DFT results

r²SCAN predicts that sodium lanthanum oxide (R3̄m, no. 166) has a density of 5.00 g cm⁻³, a decomposition energy ΔEd (compound minus competing phases) of 49 meV per atom and a cohesive energy per atom of 5.51 eV per atom.

r²SCAN predicts that BaTa₂O₃(AsO₄)₂ (R3̄m, no. 166) has a density of 5.51 g cm⁻³ and a cohesive energy per atom of 5.87 eV per atom.